First-principles data

## Cu1 Li14 Mn1 O9 (#143)
N12 results
remark: doubtful: it includes the strain energy of another functional's geometry
formation energy referenced to the P-3 phases of Li14Mn2O9 and Li14Cu2O9: -18.86 meV/atom